reaction Zr(CH3CH(CH2)CH3)CpCl2* + H* → ZrCpCl2* + CH3CH(CH3)CH3* on Al-terminated D023-ZrAl3(110) by harmonic transition-state theory on rev-vdW-DF2 (remark: this method missed its lab check on barriers) -> log10(k$_{f}$/s⁻¹) at 200 °C, per site at unit coverages 6.1, log10(k$_{f}$/s⁻¹) at 300 °C, per site at unit coverages 7.4, log10(k$_{f}$/s⁻¹) at 400 °C, per site at unit coverages 8.2, log10 of the reverse rate coefficient in s⁻¹ per surface site at 300 °C, for unit coverages of the reacting species -2.2
amorphous SiO$_{2}$ surface with 4.1 OH groups per square nanometer, reaction O-H* + O-La(C5H5)2* → (O)2La(C5H5)* + CpH (later ligand exchange; following O-H* + LaCp3 → O-La(C5H5)2* + CpH; the grafted La is bonded to one O and two OH of the surface), 1.45 nm² cell by HSE06-D3(BJ)//r2SCAN+rVV10 (remark: not checked against measurements; one patch of a glass that a learned potential made) -> reaction energy to the separated products 0.89 eV, ΔE$_{rxn}$ to the adsorbed products, prior to product desorption 0.02 eV, desorption energy of the gaseous byproduct 0.87 eV
bare monoclinic ZrO2(-111), surface Zr atom (bonded to 6 O and H; 1.1 Å below the adsorbate-free surface's top heavy atom) beside intact adsorbed SiH3(NiPr2), coverage 0.75 per nm² by r2SCAN on r2SCAN+rVV10 geometries -> net Bader charge of the zirconium atom in the ground state 2.62 e, Bader charge on core-ionised Zr, counting the hole's positive charge 2.64 e
bare monoclinic-phase HfO$_{2}$ ($\bar{1}$11) substrate, Cl atom (in Cl3Zr; bonded to Zr, and to Hf of the surface; one of 2 alike) of the adsorbed product of the step ZrCl4 → ZrCl3* + Cl*, coverage 0.76 per nm² by PBEsol ΔSCF on r2SCAN+rVV10 geometries (remark: its lab check passed, but had no case like this; the product may have lower forms) -> E$_{B}$(Cl 2p3/2) (adsorbate-free surface E$_{vac}$ = 0, calibrated to one experimental line) 204.46 eV
barrier-top configuration for N diffusion into stepped Mo(321), the most weakly bound atom of an adsorbed layer of 10.8 N atoms/nm² (6 per cell), with the others left on the surface, between its most stable site up to 2.15 Å deep and that 2.15 to 4.3 Å deep by rev-vdW-DF2 (remark: a whole plane shifted sideways, so it may depend on the slab's size) -> Δz of N from the topmost clean-surface atoms (positive outward) -3.19 angstrom, closest nitrogen–molybdenum contact distance 1.93 angstrom, nearest-neighbor N–N distance between this atom and the rest of the layer 4.05 angstrom, atoms-in-molecules (AIM) charge of nitrogen -1.34 e
a-InGaZnO$_{4}$ (low density, 5.24 g/cc), Zn atom (bonded to 4 O; 3.77 Å from the defect) at interstitial H (charge +1; as a hydroxyl; nearest metals Zn at 2.5 Å, In at 2.7 Å, Zn at 3.0 Å, Zn at 3.1 Å and Ga at 3.4 Å) by r2SCAN meta-GGA (remark: such values missed their lab check; a learned potential made the glass; includes a lasting rearrangement of the glass) -> ⁶⁷Zn quadrupole coupling constant (C_Q) -18.0 MHz, asymmetry parameter η of the electric field gradient tensor 0.61
reaction HfCpCl3* + Si* → HfCpCl2* + SiCl* on Si-terminated HfSi(210) (axes b < c < a) by optB88-vdW//rev-vdW-DF2 (remark: this method puts whole depositions too far uphill) -> Δ$_{r}$E for separately adsorbed species 0.11 eV
α-aluminum(III) oxide, germanium substituting for aluminum (Ge$_{\mathrm{Al}}$), net spin 0 μB at charge +1 and 1 μB at charge 0 by DD-r2SCAN (remark: one charge is never the lowest (negative U); such values missed their lab check) -> relaxation energy in charge state +1, from the equilibrium geometry of charge state 0 2.26 eV, S$_{HR}$ in charge state +1, from the geometry of charge state 0 31, effective vibrational quantum ħΩ at charge +1 along the generalized coordinate Q between charge states +1 and 0 69 meV, relaxation energy in charge state 0, from the equilibrium geometry of charge state +1 2.24 eV, S$_{HR}$ in charge state 0, from the geometry of charge state +1 32, effective vibrational quantum ħΩ at charge 0 along the generalized coordinate Q between charge states +1 and 0 64 meV